{"formula": "CCF2(ads) → CCF(ads) + F(ads) on the Ir(100) surface", "xc": "r2SCAN+rVV10//rev-vdW-DF2", "remark": "not checked against measurements", "reaction energy (each species adsorbed separately) [eV]": -0.36}
{"formula": "CF4 on the unhydroxylated clean wz-ZnO(10-10) surface", "case": "molecular adsorption, coverage 0.75 nm⁻²", "xc": "RPBE-D3//r2SCAN+rVV10", "remark": "not checked against measurements", "adsorption energy (negative if bound) [eV]": -0.15}
{"formula": "splitting of adsorbed Ta(CH3O)5(NH3) into adsorbed Ta(CH3O)5(NH2) and one hydrogen adatom on the nitrogen-terminated (10-11) plane of epsilon-phase TaN", "xc": "rev-vdW-DF2", "remark": "the barrier may be too low, as DFT didn't follow the whole path", "N-H distance in the transition state (breaking bond) [Å]": 1.52, "magnitude of the transition state's imaginary frequency (rigid slab) [cm-1]": 309, "net Bader charge on the adsorbate in the transition state [e]": -0.58, "zero-point correction to the forward barrier [eV]": -0.13}
{"formula": "a Se vacancy with added NH near the interface of amorphous HfO2 on monolayer WSe2", "case": "1.6 Å into the monolayer WSe2 from interface 1", "xc": "HSE06+D3(BJ)", "remark": "one site in one model; the passivant doesn't stay bonded at the defect; this method missed its lab check", "transition level above valence band of monolayer WSe2 (0/-2) [eV]": 1.71}
{"formula": "Pca2₁ HfO2 with La on 3.12% and P on 3.12% of the cation sites", "case": "fully relaxed (zero stress), one Hf30LaPO64 SQS realization, single ferroelectric domain, Voigt axes 1 ∥ long lattice vector and 3 ∥ P counted from fluorite", "xc": "r2SCAN+rVV10", "clamped-ion piezoelectric constant e33 [C/m²]": 0.56, "internal-strain part of the piezoelectric constant e33 [C/m²]": -1.79, "clamped-ion elastic constant C33 [GPa]": 443}
{"formula": "otherwise uncovered AlN(10-10)", "case": "reaction Al(CH3)2* + H* → AlCH3* + CH4(g) (elimination from an adsorbed fragment; the group's CH3 leaves with the other site's H) at two bonded surface atoms (Al-H and N-Al(CH3)2), 1.23 nm² supercell", "xc": "HSE06-D3(BJ)//r2SCAN+rVV10", "remark": "not checked against measurements; a higher saddle may lie on the way; the forward barrier counts from a state in which a bond has already changed; the saddle covers only a later part of the step; the saddle covers only part of the step; the surface rearranged as it relaxed", "reverse barrier (from the adsorbed products) [eV]": 0.83}
{"formula": "amorphous In-Ga oxide (In:Ga = 3:1)", "case": "O atom (bonded to 4 In; 3.55 Å from the defect) at an O vacancy (charge +2; the missing O was bonded to 4 In; nearest metals In at 2.1 Å, In at 2.2 Å, In at 2.4 Å, In at 2.6 Å and In at 3.5 Å)", "xc": "r2SCAN", "remark": "not checked against measurements; a learned potential made the glass; the structure isn't a minimum in HSE06; without the cell's charged background, about 0.2 eV higher per unit of positive charge; with the core hole its sign may differ", "initial-state O 1s binding-energy shift (relative to its element's mean in the defect-free film) [eV]": -0.18, "initial-state O 1s binding-energy shift (relative to the same atom without the defect) [eV]": -0.09}
{"formula": "a-InGaZnO (In:Ga:Zn = 4:1:1)", "case": "O atom (bonded to 3 In and 1 Ga at 1.93 to 2.28 Å), sample 6, generated by quenching, no defect introduced", "xc": "LAK on r2SCAN geometries", "remark": "such values missed their lab check; a learned potential made the glass; the sign means little, as η is near 1", "quadrupole coupling C_Q of ¹⁷O [MHz]": -2.16}
{"formula": "hydroxylated α-cristobalite SiO2(101) (single silanols, 4.9 OH/nm²)", "case": "N atom (in NH; bonded to H, and to O of the surface; accepting an H bond from O) of reacted atomic N (turned into NH (with H from the slab, on O)), 0.61 nm⁻² coverage", "xc": "HSE06 ΔSCF on r2SCAN+rVV10 geometries", "remark": "its lab check passed, but had no case like this; other products may be lower; less sure, as electrons probably drifted into a level that the hole pulls down; about the mean of a spin-split line", "core-level N 1s binding energy (from the vacuum level of the adsorbate-free surface, calibrated to one measured line) [eV]": 407.03}
{"formula": "Al(C2H5)3 on Al/Rh-terminated RhAl(110) with 9.9 preadsorbed F atoms/nm²", "case": "surface cell area 1.01 nm²", "xc": "r2SCAN+rVV10//rev-vdW-DF2", "remark": "the same calculation in rev-vdW-DF2 missed its lab check on clean surfaces; the surface itself rearranges; the layer rearranges into a lower form than its reference; it may split as it lands; the layer has a lower arrangement that the search missed; the search may have missed a lower arrangement of the layer; may include a further rebuilding of the surface", "adsorption energy (negative if bound) [eV]": -2.61}
{"formula": "the reaction Al(CH3)ClI* → Al(CH3)Cl* + I* on Al/Cu-terminated η2-CuAl(001) (axes b < c < a)", "xc": "harmonic transition-state theory on RPBE//rev-vdW-DF2", "log10 of the forward rate constant in s⁻¹ (200 °C)": 7.2, "log10 of the forward rate constant in s⁻¹ (300 °C)": 8.2, "log10 of the forward rate constant in s⁻¹ (400 °C)": 8.9, "log10 of the backward rate constant in s⁻¹ (300 °C, per site at unit coverages)": 8.4, "log10 of the reaction probability per collision from the gas (300 °C)": 0.0}
{"formula": "gaseous InCl(NMe3)", "case": "name: chloro(trimethylamine)indium", "xc": "G0W0@ωB97X-D3(BJ)//ωB97X-D3(BJ)", "remark": "not checked against measurements", "binding energy of occupied level 2 (counted from the highest, with levels of like energy grouped) [eV]": 10.0, "binding energy of occupied level 3 (counted from the highest, with levels of like energy grouped) [eV]": 10.2, "binding energy of occupied level 4 (counted from the highest, with levels of like energy grouped) [eV]": 10.2, "binding energy of occupied level 5 (counted from the highest, with levels of like energy grouped) [eV]": 12.4, "binding energy of occupied level 6 (counted from the highest, with levels of like energy grouped) [eV]": 13.6, "binding energy of occupied level 7 (counted from the highest, with levels of like energy grouped) [eV]": 13.9}